{"compound": "CaRh2Al2", "space_group": "P4/nmm", "method": "r2SCAN", "density of states within about 0.4 eV of the Fermi level [states/eV per atom]": 0.359}
{"compound": "(100)-oriented ThPd2Ge2 surface", "space_group": "I4/mmm, No. 139", "system": "thickness t = 4.3 Å", "method": "r2SCAN", "mean distance to the nearest neighbour [Å]": 2.603, "distance between the film's outermost nuclei [Å]": 2.789, "shortest distance between two atoms [Å]": 2.515}